First-principles data

[RPBE on rescaled PBEsol geometries] Rh (space group Fm-3m), Mn impurity on the (111) surface, unreconstructed, with the B step (close-packed, with a triangular microfacet), on the vicinal (332) surface with terraces 12.3 Å wide, one Mn per 8.0 Å of step, with Mn in place of a top-layer Rh atom at the step's foot: local magnetic moment on Mn = 3.4 Bohr magnetons